DFT (r2SCAN) predicts that D022 TaPd3 (remark: without LO-TO splitting) has an ω_max(Γ) of 215 cm-1. DFT (LDA) gives Cd2HfSnO6 (R3, rhombohedral) a hole effective mass (harmonic mean over directions) of 2.520 m_e, a highest Gamma-point phonon wavenumber of the calculated cell of 749.9 cm-1 and a formation energy referenced to the R3c phases of CdSnO3 and CdHfO3 of -2.770 meV/atom. DFT (r2SCAN) gives CaRhO6Br (P312, trigonal) a hole effective mass (harmonic mean over directions) of 1.766 m_e. DFT (r2SCAN) predicts that ScBr2Cl (P1, triclinic) (remark: doubtful: it includes the strain energy of another functional's geometry) has a formation energy referenced to the R-3 phases of ScBr3 and ScCl3 of 2.396 meV/atom. DFT-PBEsol gives Li2HgBr2I2 (P1) an E_form of -1.09 eV/atom. DFT-PBEsol gives YHf2 (R-3m, rhombohedral) an atomic volume of 24.2 A^3/atom. DFT-PBEsol predicts that β-Ga2O3 (C2/m) (-0.8% uniaxial strain along [100]) has a strain energy of 0.368 meV/atom and a longitudinal stress in uniaxial tension (+) or compression (−) of -1.107 GPa. DFT (r2SCAN) gives ordered Ba0.2Sr0.6Ca0.2O (Cm, monoclinic) a computed VBM–CBM gap of 3.11 eV. SevenNet-l3i5+D3(BJ) (machine-learned potential) predicts that CsRb2KS2 (P-4m2) has a modulus of rigidity (Hill average) of 5.97 GPa, a VRH Young's modulus of 16.05 GPa, an elastic stiffness coefficient c11 of 24.90 GPa, an elastic stiffness coefficient c12 of 16.44 GPa, an elastic stiffness coefficient c13 of 10.39 GPa and an elastic stiffness coefficient c33 of 29.62 GPa. vdW-DF3-opt1 gives PbSi4C (Imm2, orthorhombic) a computed VBM–CBM gap of 0.00 eV. hybrid DFT (HSE06) predicts that AgCuAl2Te4 (I-42m, tetragonal) has an atomic volume of 29.1 A^3/atom. HSE06+BSE gives Si3H12GaN (R3m, rhombohedral) an electron–hole binding energy of the lowest direct excitonic state of 1.250 eV, an optical gap (lowest bright exciton) of 4.785 eV and a n at 589 nm including e–h interaction of 1.845. DFT (r2SCAN) predicts that Ta4N2PAs (P-6m2) (on the lattice of V4N2PAs) has a density of electronic states g(E) within roughly 0.2 eV on either side of the Fermi level of 0.438 states/eV per atom. DFT (r2SCAN) predicts that Li2AlIrO4 (P2/m, monoclinic) ((100) biaxial strain, ε = -2%) has a strain energy of 9.718 meV/atom and an average in-plane normal stress (+ tensile, − compressive) of -8.889 GPa. r2SCAN+D4 gives MgCdZnO3 (P-3m1, trigonal) (-1% strain applied along the [0001] axis) a strain energy of 0.813 meV/atom and a longitudinal stress in uniaxial tension (+) or compression (−) of -2.447 GPa. DFT (r2SCAN) gives Cs2ScAlTe4 (C2, monoclinic) ((001) biaxial strain, ε = +1%) (remark: without LO-TO splitting) an ω_max(Γ) of 339 cm-1.